Relaxed structures from a DFT study of these cases:
- C on O's site with added H near the interface of amorphous HfO2 on amorphous InGa3Zn2O8
- C on O's site near the interface of amorphous HfO2 on amorphous InGa3Zn2O8

They can include metastable forms and reference structures, such as a clean host or a free molecule. Learned potentials proposed many of the starting structures, and made any amorphous part.

A periodic cell (CGa30HHf40In10O159Zn20, charge +3), relaxed in r2SCAN:
261
Lattice="11 0 0 0 11 0 0 0 25.96" pbc="T T T"
Ga 0.897 4.845 0.208
O 0.626 1.29 0.39
Ga 1.854 9.306 0.557
O 4.549 5.709 0.7
O 0.665 7.919 0.739
O 4.336 10.96 0.673
O 10.271 5.801 0.937
O 3.512 8.431 0.925
Zn 4.785 1.878 0.984
In 9.753 2.405 1.113
O 7.664 9.93 1.332
Zn 7.279 0.83 1.723
O 1.852 5.48 1.71
O 7.228 5.847 1.659
Zn 7.115 7.937 1.808
In 9.768 9.819 1.852
O 1.019 10.302 1.915
Zn 5.755 4.553 2.047
Ga 1.414 1.26 2.127
O 6.232 2.593 2.142
Ga 4.54 9.745 2.116
O 3.171 1.994 2.167
Ga 0.517 6.753 2.274
O 9.105 7.779 2.308
O 0.611 3.007 2.392
O 9.331 0.832 2.494
Ga 8.912 5.547 2.516
In 3.486 6.741 2.474
O 8.897 3.676 2.562
Zn 2.657 3.809 2.698
O 5.272 8.036 2.869
O 5.79 0.027 3.015
O 1.708 7.829 3.183
O 4.289 4.866 3.36
O 3.347 10.137 3.462
Zn 7.557 2.822 3.633
O 10.589 5.764 3.559
Zn 4.077 0.984 3.685
Ga 1.5 9.647 3.708
Ga 0.205 4.045 3.899
O 1.186 0.72 4.035
O 10.332 9.616 4.018
O 8.136 6.032 4.247
In 10.106 0.776 4.51
In 9.108 7.894 4.468
Ga 6.78 10.601 4.482
O 1.94 4.266 4.574
Ga 5.529 7.812 4.716
O 7.154 8.837 4.693
O 3.521 6.861 4.856
O 8.051 0.922 4.96
O 10.275 2.918 5.022
O 6.654 3.492 5.143
Ga 3.536 5.001 5.15
O 3.715 1.913 5.269
Ga 7.241 5.146 5.548
O 1.672 9.381 5.589
O 5.914 6.383 5.773
O 5.919 0.179 6.007
In 1.947 1.129 5.99
Ga 2.816 8.06 6.032
Zn 5.124 2.788 6.171
O 4.627 8.642 6.348
O 9.772 7.858 6.441
O 10.853 0.301 6.572
Zn 0.019 9.305 6.627
Ga 7.508 1.036 6.781
Ga 10.507 3.312 6.79
O 4.141 4.444 6.836
Ga 4.805 10.313 7.141
O 10.539 5.095 7.163
O 1.147 2.606 7.273
O 7.972 5.145 7.266
O 3.11 10.988 7.435
Zn 5.642 7.192 7.464
O 6.34 2.214 7.626
O 9.153 2.251 7.591
Ga 9.157 6.557 7.584
O 2.08 7.491 7.631
O 8.371 10.706 7.829
Zn 1.022 5.891 7.856
Ga 9.987 0.569 8.256
O 7.421 7.571 8.278
In 7.752 3.535 8.636
Ga 4.302 4.615 8.718
O 0.393 9.819 8.675
O 5.845 10.266 8.652
Zn 1.92 2.49 8.94
Ga 7.503 9.347 8.865
Ga 2.225 10.258 8.88
O 4.588 6.614 9.026
O 10.256 6.888 9.14
Zn 5.573 1.343 9.241
O 2.358 5.384 9.223
O 3.851 2.865 9.346
Ga 2.824 7.337 9.383
O 6.093 4.586 9.502
O 3.472 9.093 9.575
O 2.031 0.689 9.974
Ga 10.739 8.638 9.99
O 9.934 1.025 10.115
O 7.187 2.048 10.14
In 6.49 6.53 10.169
O 8.964 9.296 10.153
O 8.992 4.138 10.348
Ga 9.689 5.849 10.607
O 1.352 7.785 10.627
O 6.419 8.653 10.616
O 1.203 3.011 10.68
Ga 4.839 9.668 10.767
O 4.94 0.479 10.857
Ga 1.888 4.732 10.909
Ga 8.302 0.911 11.053
Zn 0.569 0.462 11.175
In 3.42 1.811 11.225
O 8.3 6.826 11.215
Zn 7.116 3.512 11.508
O 0.157 5.266 11.576
Ga 8.009 8.752 11.726
In 10.281 3.092 11.804
O 0.137 9.67 11.898
O 5.881 6.014 12.327
O 7.838 10.633 12.278
O 4.367 8.989 12.436
O 8.229 2.127 12.537
O 4.491 3.119 12.549
Ga 1.143 8.135 12.54
C 6.575 4.998 12.698
O 0.053 1.431 12.844
Ga 3.199 4.633 12.84
O 2.775 0.767 12.914
O 2.133 6.525 13.086
H 4.813 2.529 13.262
O 10.561 7.394 13.261
Zn 5.711 7.891 13.326
O 7.575 8.263 13.435
O 1.596 3.738 13.537
Zn 10.393 10.547 13.471
O 9.771 4.141 13.6
Hf 0.269 5.536 13.733
Zn 3.428 10.083 13.687
O 6.824 4.867 13.966
Hf 7.509 0.86 14.105
Hf 1.681 1.813 14.203
O 1.943 8.739 14.233
O 4.029 5.233 14.43
Zn 8.937 7.595 14.526
O 5.866 2.119 14.79
O 9.029 10.795 14.834
Hf 3.044 7.065 14.898
O 0.612 0.072 15.033
O 4.911 7.91 15.084
O 6.149 10.608 15.178
O 8.577 2.228 15.331
Hf 8.65 4.237 15.318
O 9.778 5.979 15.264
O 3.379 2.463 15.384
Hf 5.172 3.928 15.416
O 1.437 5.785 15.45
O 3.174 10.677 15.547
O 0.705 2.422 15.981
Hf 4.714 0.793 16.212
Hf 10.097 1.105 16.16
O 7.851 7.772 16.3
Hf 1.392 9.595 16.297
O 6.905 4.688 16.424
Hf 6.172 8.959 16.418
O 2.652 7.915 16.69
O 10.833 8.009 16.662
Hf 0.095 5.982 16.915
O 9.85 4.28 17.007
Hf 2.285 3.012 17.182
O 4.378 3.961 17.219
O 10.425 10.453 17.345
O 6.101 1.413 17.618
Hf 9.17 8.654 17.746
O 4.922 10.019 17.668
O 5.438 7.476 17.768
O 3.592 1.626 17.884
O 1.602 4.739 17.942
Hf 6.793 6.061 17.941
O 7.574 9.899 17.858
O 9.591 1.766 18.002
O 2.175 10.133 18.007
Hf 3.549 8.304 18.494
O 1.216 2.039 18.644
O 8.376 6.963 18.752
Hf 5.306 2.909 18.855
Hf 10.418 3.493 18.908
O 10.748 5.902 18.928
O 1.633 7.763 19.206
Hf 6.531 0.136 19.295
Hf 10.112 0.266 19.332
O 6.003 4.897 19.261
Hf 2.756 0.546 19.435
O 3.694 6.422 19.52
O 10.107 9.017 19.489
O 8.833 4.373 19.829
O 6.986 2.231 19.854
Hf 1.7 5.796 19.874
O 4.75 1.036 20.032
O 3.443 9.585 20.138
O 0.865 10.923 20.297
O 8.36 10.944 20.259
O 4.179 3.48 20.418
O 10.002 2.031 20.483
O 0.695 4.021 20.467
Hf 9.455 6.262 20.482
Hf 0.891 8.898 20.698
O 6.218 9.756 20.9
Hf 4.639 5.37 21.12
O 2.47 1.667 21.203
O 0.297 6.866 21.301
Hf 7.781 3.324 21.362
O 8.237 7.614 21.381
Hf 0.641 2.281 21.603
O 2.611 5.67 21.698
O 6.581 4.913 21.814
Hf 8.145 9.596 21.847
O 5.308 7.192 21.931
Hf 4.465 9.111 21.905
O 10.302 9.535 21.998
Hf 4.297 2.078 22.073
O 9.02 5.256 22.236
O 2.328 8.482 22.157
O 6.311 2.217 22.516
O 4.324 0.016 22.558
O 4.233 4.037 22.883
Hf 7.188 6.614 22.878
O 8.772 2.716 23.038
Hf 1.666 6.79 23.11
O 0.522 3.456 23.196
O 0.483 0.918 23.266
O 7.175 8.66 23.453
O 8.682 10.705 23.543
Hf 10.69 10.17 23.842
Hf 9.673 4.346 23.952
O 0.328 8.21 23.971
O 4.33 8.93 24.036
O 3.222 1.737 24.061
Hf 7.16 2.156 24.438
O 5.837 5.944 24.418
O 3.144 6.37 24.391
O 0.341 5.778 24.497
O 8.611 6.403 24.509
Hf 3.95 10.867 24.59
O 6.103 0.286 24.699
Hf 1.308 2.178 24.708
Hf 4.168 4.461 24.81
O 1.951 10.275 24.97
O 8.059 3.878 25.133
Hf 7.497 9.916 25.168
O 5.447 2.985 25.395
Hf 10.209 7.331 25.404
Hf 4.673 7.442 25.368
O 2.362 3.826 25.505
O 10.712 3.475 25.567
O 9.613 9.361 25.564
Zn 7.251 5.5 25.759
O 8.251 1.22 25.911
O 6.389 8.276 25.936

A periodic cell (CGa30HHf40In10O159Zn20, charge +3), relaxed in r2SCAN:
261
Lattice="11 0 0 0 11 0 0 0 25.96" pbc="T T T"
Ga 0.89 4.845 0.212
O 0.621 1.295 0.4
Ga 1.847 9.304 0.561
O 4.544 5.707 0.703
O 0.658 7.918 0.748
O 4.328 10.96 0.68
O 10.265 5.799 0.947
O 3.505 8.429 0.927
Zn 4.774 1.877 0.995
In 9.743 2.409 1.116
O 7.655 9.932 1.334
Zn 7.271 0.83 1.725
O 1.844 5.481 1.716
O 7.223 5.843 1.663
Zn 7.107 7.935 1.804
In 9.76 9.822 1.85
O 1.012 10.303 1.92
Zn 5.748 4.55 2.042
Ga 1.404 1.262 2.137
O 6.229 2.591 2.142
Ga 4.533 9.745 2.121
O 3.161 1.992 2.18
Ga 0.507 6.751 2.283
O 9.094 7.78 2.31
O 0.606 3.011 2.411
O 9.325 0.834 2.496
Ga 8.904 5.543 2.526
In 3.478 6.742 2.468
O 8.893 3.672 2.576
Zn 2.636 3.809 2.703
O 5.271 8.035 2.862
O 5.776 0.031 3.023
O 1.694 7.829 3.194
O 4.278 4.856 3.353
O 3.338 10.127 3.471
Zn 7.543 2.821 3.639
O 10.578 5.763 3.57
Zn 4.053 0.976 3.701
Ga 1.486 9.651 3.712
Ga 0.191 4.044 3.92
O 1.177 0.721 4.047
O 10.319 9.62 4.018
O 8.126 6.03 4.259
In 10.094 0.774 4.512
In 9.086 7.902 4.462
Ga 6.763 10.609 4.492
O 1.926 4.282 4.594
Ga 5.522 7.808 4.708
O 7.138 8.844 4.703
O 3.53 6.865 4.834
O 8.038 0.928 4.962
O 10.267 2.909 5.042
O 6.635 3.495 5.146
Ga 3.541 5.004 5.136
O 3.693 1.912 5.284
Ga 7.233 5.142 5.565
O 1.653 9.385 5.594
O 5.908 6.384 5.778
O 5.906 0.195 6.017
In 1.917 1.153 6.012
Ga 2.804 8.065 6.001
Zn 5.109 2.788 6.176
O 4.608 8.649 6.329
O 9.738 7.877 6.436
O 10.832 0.307 6.585
Zn 0.002 9.31 6.631
Ga 7.507 1.06 6.786
Ga 10.459 3.29 6.819
O 4.117 4.451 6.831
O 10.549 5.094 7.122
Ga 4.778 10.316 7.128
O 1.116 2.619 7.314
O 7.978 5.126 7.28
O 3.087 10.994 7.448
Ga 9.188 6.526 7.545
Zn 5.6 7.2 7.456
O 6.327 2.224 7.635
O 9.103 2.227 7.604
O 2.071 7.443 7.582
Zn 1.139 5.764 7.693
O 8.348 10.691 7.825
Ga 9.958 0.554 8.282
O 7.378 7.539 8.312
O 5.813 10.225 8.641
In 7.715 3.541 8.708
Ga 4.255 4.603 8.716
O 0.363 9.849 8.694
Ga 7.478 9.331 8.826
Ga 2.207 10.284 8.908
Zn 1.898 2.47 8.988
O 4.54 6.622 9.011
O 10.223 6.944 9.102
Zn 5.486 1.342 9.194
O 2.338 5.35 9.194
O 3.841 2.841 9.33
Ga 2.764 7.323 9.357
O 6.035 4.593 9.533
O 3.428 9.075 9.574
O 2.034 0.698 10.019
Ga 10.722 8.661 10.012
O 9.22 4.068 10.129
O 9.851 1.011 10.151
O 7.041 2.104 10.189
In 6.417 6.542 10.15
O 8.925 9.268 10.16
Ga 9.847 5.747 10.438
O 1.318 7.786 10.611
O 6.408 8.639 10.626
O 1.169 3.008 10.711
O 4.908 0.45 10.812
Ga 4.801 9.647 10.755
Ga 1.897 4.715 10.918
Ga 8.22 1.048 11.091
O 8.374 6.639 11.146
Zn 0.552 0.521 11.198
In 3.468 1.823 11.304
Zn 6.443 3.335 11.634
O 0.198 5.299 11.579
Ga 7.935 9.012 11.716
In 10.212 3.112 11.808
O 0.131 9.69 11.893
H 8.273 6.673 12.117
O 5.936 6.084 12.312
O 7.702 10.746 12.292
O 4.585 3.155 12.48
Ga 1.155 8.153 12.538
O 4.412 9 12.455
O 8.139 2.205 12.583
C 6.56 5.01 12.695
Ga 3.336 4.573 12.75
O 2.717 0.732 12.918
O 0.017 1.468 12.87
O 2.152 6.568 13.059
O 7.71 8.07 13.238
O 10.582 7.409 13.269
Zn 5.776 7.907 13.339
O 1.661 3.764 13.506
Zn 10.461 10.575 13.5
O 9.803 4.179 13.588
Hf 0.332 5.545 13.726
Zn 3.455 10.094 13.696
O 6.885 4.935 13.944
Hf 7.515 0.936 14.159
Hf 1.697 1.867 14.188
O 1.963 8.755 14.235
O 4.065 5.247 14.368
Zn 9.063 7.707 14.559
O 9.055 10.817 14.816
O 5.947 2.1 14.931
Hf 3.085 7.061 14.862
O 0.66 0.088 15.055
O 4.965 7.907 15.073
O 6.184 10.586 15.195
O 8.642 2.263 15.344
Hf 8.68 4.274 15.314
O 9.833 5.989 15.264
O 3.397 2.449 15.378
Hf 5.164 3.892 15.357
O 1.489 5.792 15.444
O 3.24 10.638 15.569
O 0.729 2.452 15.97
Hf 4.749 0.788 16.23
Hf 10.135 1.112 16.164
O 7.932 7.892 16.194
Hf 1.445 9.587 16.286
O 6.916 4.694 16.395
Hf 6.193 8.957 16.441
O 2.708 7.911 16.677
O 10.88 8.015 16.657
Hf 0.137 5.986 16.911
O 9.873 4.295 17.012
Hf 2.311 3.015 17.181
O 4.418 3.938 17.19
O 10.421 10.454 17.354
O 6.123 1.373 17.659
Hf 9.199 8.658 17.735
O 4.947 9.997 17.721
O 5.47 7.443 17.754
O 3.613 1.622 17.888
O 1.64 4.746 17.941
O 7.585 9.871 17.9
O 9.611 1.771 18.004
Hf 6.786 6 17.952
O 2.195 10.125 18.01
Hf 3.572 8.293 18.494
O 1.238 2.041 18.633
O 8.389 6.939 18.688
Hf 5.309 2.882 18.861
Hf 10.425 3.497 18.907
O 10.766 5.894 18.925
O 1.649 7.753 19.196
Hf 6.527 0.108 19.315
Hf 10.105 0.263 19.337
O 6.008 4.863 19.282
Hf 2.756 0.542 19.435
O 3.714 6.417 19.529
O 10.117 8.996 19.495
O 8.834 4.376 19.824
O 6.985 2.219 19.872
Hf 1.713 5.79 19.874
O 4.744 1.026 20.049
O 3.428 9.573 20.151
O 0.862 10.919 20.286
O 8.363 10.937 20.275
O 4.175 3.471 20.418
O 10.005 2.032 20.483
O 0.705 4.015 20.463
Hf 9.459 6.268 20.465
Hf 0.907 8.893 20.687
O 6.216 9.742 20.924
Hf 4.639 5.357 21.135
O 2.463 1.659 21.21
O 0.302 6.864 21.294
Hf 7.782 3.321 21.362
O 8.223 7.606 21.359
Hf 0.639 2.282 21.608
O 2.613 5.665 21.703
O 6.583 4.905 21.825
O 5.307 7.184 21.943
Hf 4.458 9.103 21.914
Hf 8.153 9.585 21.852
O 10.31 9.527 21.999
Hf 4.294 2.068 22.074
O 9.031 5.262 22.229
O 2.323 8.475 22.17
O 6.307 2.215 22.524
O 4.316 0.009 22.565
O 4.229 4.029 22.888
Hf 7.192 6.608 22.877
O 8.77 2.717 23.04
Hf 1.659 6.783 23.112
O 0.521 3.459 23.201
O 0.479 0.919 23.272
O 7.192 8.647 23.461
O 8.686 10.698 23.546
Hf 10.692 10.165 23.842
Hf 9.67 4.347 23.951
O 0.323 8.203 23.978
O 4.327 8.928 24.043
O 3.217 1.735 24.069
Hf 7.154 2.156 24.441
O 5.835 5.939 24.422
O 3.14 6.366 24.393
O 0.338 5.776 24.506
O 8.613 6.392 24.51
Hf 3.946 10.866 24.596
O 6.098 0.282 24.702
Hf 1.303 2.178 24.714
Hf 4.163 4.456 24.813
O 1.943 10.274 24.974
O 8.057 3.874 25.137
Hf 7.496 9.915 25.169
O 5.442 2.983 25.403
Hf 10.204 7.33 25.411
Hf 4.671 7.437 25.368
O 2.357 3.825 25.514
O 10.706 3.475 25.57
O 9.612 9.36 25.571
Zn 7.249 5.496 25.761
O 8.247 1.217 25.912
O 6.387 8.274 25.935

A periodic cell (CGa30HHf40In10O159Zn20, charge +3), relaxed in r2SCAN:
261
Lattice="11 0 0 0 11 0 0 0 25.96" pbc="T T T"
Ga 0.899 4.837 0.222
O 0.632 1.291 0.397
Ga 1.855 9.3 0.565
O 4.55 5.699 0.703
O 0.672 7.908 0.742
O 4.337 10.959 0.677
O 10.273 5.794 0.945
O 3.515 8.426 0.93
Zn 4.782 1.877 0.994
In 9.749 2.41 1.121
O 7.662 9.926 1.335
Zn 7.278 0.827 1.728
O 1.854 5.481 1.721
O 7.23 5.845 1.667
Zn 7.116 7.933 1.814
In 9.767 9.82 1.855
O 1.016 10.301 1.915
Ga 1.411 1.267 2.135
O 6.231 2.595 2.143
Zn 5.751 4.555 2.056
Ga 4.542 9.747 2.122
O 3.169 1.997 2.176
Ga 0.512 6.752 2.283
O 9.107 7.778 2.316
O 0.607 3.015 2.401
O 9.327 0.833 2.494
Ga 8.908 5.543 2.536
In 3.48 6.748 2.485
O 8.891 3.673 2.577
Zn 2.658 3.812 2.714
O 5.273 8.039 2.874
O 5.786 0.032 3.024
O 1.696 7.836 3.193
O 4.287 4.878 3.371
O 3.342 10.135 3.463
Zn 7.546 2.819 3.644
O 10.585 5.762 3.569
Zn 4.061 0.98 3.698
Ga 1.49 9.658 3.71
Ga 0.205 4.046 3.918
O 1.182 0.728 4.037
O 10.327 9.626 4.019
O 8.13 6.04 4.263
In 10.099 0.787 4.511
In 9.102 7.905 4.472
Ga 6.772 10.617 4.498
O 1.941 4.271 4.587
Ga 5.527 7.825 4.722
O 7.149 8.852 4.703
O 3.509 6.876 4.859
O 8.039 0.951 4.953
O 10.284 2.917 5.044
O 6.634 3.505 5.144
Ga 3.532 5.02 5.162
O 3.7 1.906 5.284
Ga 7.226 5.154 5.563
O 1.671 9.42 5.595
O 5.897 6.394 5.779
O 5.92 0.2 6.026
In 1.923 1.142 6.009
Ga 2.806 8.088 6.025
Zn 5.104 2.801 6.174
O 4.617 8.661 6.345
O 9.761 7.887 6.444
O 10.819 0.315 6.57
Zn 0.014 9.331 6.631
Ga 7.517 1.087 6.781
Ga 10.492 3.318 6.82
O 4.129 4.456 6.849
O 10.518 5.119 7.118
Ga 4.791 10.328 7.139
O 1.121 2.59 7.321
O 7.939 5.16 7.288
O 3.109 0.026 7.471
Zn 5.627 7.199 7.475
O 6.326 2.244 7.631
O 9.116 2.264 7.599
Ga 9.138 6.57 7.572
O 2.056 7.528 7.618
Zn 0.997 5.924 7.81
O 8.35 10.73 7.832
Ga 9.966 0.592 8.274
O 7.403 7.581 8.283
In 7.718 3.566 8.694
Ga 4.254 4.631 8.735
O 0.399 9.91 8.696
O 5.824 10.248 8.659
Ga 7.501 9.355 8.849
Ga 2.234 10.329 8.94
Zn 1.918 2.468 8.995
O 4.565 6.635 9.035
O 10.259 6.939 9.099
Zn 5.548 1.325 9.191
O 2.325 5.405 9.181
O 3.832 2.877 9.386
Ga 2.799 7.359 9.365
O 6.028 4.589 9.568
O 3.458 9.114 9.586
Ga 10.74 8.684 9.965
O 2.102 0.741 10.077
O 9.865 1.041 10.144
O 8.959 9.306 10.134
O 7.109 2.072 10.161
O 9.064 4.192 10.211
In 6.466 6.531 10.205
Ga 9.684 5.887 10.549
O 0.962 3.071 10.582
O 1.335 7.824 10.595
O 6.407 8.645 10.647
Ga 4.841 9.673 10.746
Ga 1.749 4.725 10.828
O 5.015 0.475 10.861
Ga 8.222 0.93 11.073
Zn 0.561 0.564 11.187
O 8.298 6.839 11.2
In 3.591 1.846 11.333
Zn 6.585 3.348 11.594
O 0.129 5.377 11.574
Ga 8.038 8.743 11.71
In 10.11 3.112 11.751
O 0.155 9.72 11.886
O 7.832 10.617 12.283
O 5.915 6.05 12.412
O 4.34 9.077 12.449
Ga 1.131 8.162 12.507
O 8.096 2.131 12.565
O 4.612 3.243 12.561
Ga 3.24 4.565 12.614
C 6.605 4.997 12.698
O 2.73 0.811 12.917
O 10.995 1.498 12.855
O 2.149 6.586 13.043
O 10.577 7.437 13.291
Zn 5.768 8.222 13.374
O 7.635 8.271 13.435
O 1.665 3.804 13.492
Zn 10.425 10.566 13.472
O 9.796 4.149 13.573
Hf 0.295 5.556 13.692
Zn 3.37 10.155 13.694
H 4.896 5.804 13.81
O 6.844 4.809 13.971
Hf 7.529 0.816 14.122
Hf 1.637 1.9 14.159
O 1.912 8.788 14.237
O 4.146 5.342 14.262
Zn 8.985 7.603 14.547
O 9.062 10.768 14.847
O 5.953 1.993 14.942
Hf 2.995 7.158 14.87
O 0.642 0.105 15.04
O 4.915 7.869 15.071
O 6.16 10.5 15.171
O 8.632 2.214 15.31
O 3.384 2.477 15.341
Hf 5.174 3.755 15.3
Hf 8.677 4.22 15.305
O 9.828 5.954 15.251
O 1.501 5.786 15.42
O 3.192 10.642 15.58
O 0.721 2.461 15.967
Hf 10.125 1.102 16.16
Hf 4.75 0.704 16.253
O 7.873 7.722 16.296
Hf 1.377 9.614 16.321
O 6.915 4.604 16.393
Hf 6.193 8.893 16.45
O 2.641 7.93 16.692
O 10.847 7.981 16.668
Hf 0.14 5.954 16.898
O 9.869 4.269 17.007
O 4.436 3.895 17.139
Hf 2.322 2.997 17.168
O 10.445 10.431 17.343
O 6.131 1.335 17.661
O 4.929 9.965 17.678
O 5.439 7.408 17.751
Hf 9.183 8.604 17.761
O 3.62 1.6 17.877
O 1.649 4.73 17.927
Hf 6.802 5.989 17.899
O 7.579 9.837 17.88
O 9.608 1.744 18.004
O 2.183 10.126 18.025
Hf 3.556 8.279 18.498
O 1.244 2.021 18.624
O 8.371 6.915 18.744
Hf 5.33 2.876 18.839
Hf 10.43 3.472 18.903
O 10.766 5.881 18.913
O 6.015 4.855 19.24
O 1.646 7.745 19.208
Hf 6.549 0.106 19.326
Hf 10.127 0.242 19.333
Hf 2.766 0.536 19.44
O 3.705 6.397 19.519
O 10.119 8.986 19.494
O 8.848 4.345 19.827
O 6.998 2.206 19.866
Hf 1.71 5.775 19.872
O 4.759 1.01 20.043
O 3.457 9.559 20.142
O 0.877 10.902 20.298
O 8.38 10.918 20.268
O 4.198 3.457 20.402
O 10.021 2.007 20.48
O 0.709 3.999 20.456
Hf 9.462 6.238 20.471
Hf 0.905 8.877 20.704
O 6.233 9.735 20.928
Hf 4.644 5.346 21.118
O 2.474 1.659 21.205
O 0.304 6.844 21.296
Hf 7.789 3.31 21.368
O 8.252 7.593 21.382
Hf 0.647 2.268 21.612
O 2.618 5.651 21.698
O 6.587 4.898 21.805
O 5.314 7.171 21.933
Hf 4.472 9.092 21.915
Hf 8.164 9.572 21.86
O 10.32 9.519 22.003
Hf 4.306 2.059 22.07
O 9.026 5.234 22.23
O 2.334 8.46 22.164
O 6.317 2.204 22.521
O 4.322 0.001 22.561
O 4.238 4.021 22.878
Hf 7.195 6.596 22.878
O 8.778 2.703 23.045
Hf 1.669 6.768 23.113
O 0.527 3.451 23.198
O 0.489 0.91 23.273
O 7.191 8.637 23.461
O 8.695 10.685 23.55
Hf 10.705 10.156 23.85
Hf 9.676 4.338 23.957
O 0.335 8.194 23.975
O 4.335 8.918 24.043
O 3.225 1.727 24.065
Hf 7.162 2.145 24.444
O 5.844 5.929 24.421
O 3.152 6.357 24.388
O 0.347 5.765 24.505
O 8.622 6.382 24.507
Hf 3.953 10.857 24.594
O 6.107 0.271 24.698
Hf 1.312 2.174 24.715
Hf 4.173 4.448 24.808
O 1.95 10.264 24.973
O 8.062 3.867 25.139
Hf 7.503 9.905 25.173
O 5.449 2.973 25.395
Hf 10.215 7.32 25.41
Hf 4.678 7.428 25.376
O 2.366 3.821 25.511
O 10.714 3.469 25.572
O 9.621 9.35 25.572
Zn 7.257 5.49 25.767
O 8.252 1.211 25.915
O 6.395 8.263 25.939
